| crystal | space group | case | functional | result | measured |
|---|---|---|---|---|---|
| low-temperature orthorhombic sodium cyanide | Pmmn, orthorhombic | - | HSE06 | ΔHf -0.2 eV/atom | NaCN (Fm-3m): formation enthalpy -89.79 kJ/mol (298 K) |
| K2O (dipotassium monoxide) | Pnma, orthorhombic | start: r²SCAN | GW (G0W0 from r2SCAN) | calculated band gap 4.5 eV | - |
| BiBaNa | P-62m, hexagonal | - | r2SCAN+rVV10 | volumetric mass density 5.61 g cm⁻³; formation energy ΔEcp relative to the most competing phases -80 meV/atom; atomization energy per atom 2.94 eV/atom | - |
| LiGe | I41/amd, tetragonal | - | r²SCAN | ΔHf -0.3 eV/atom | - |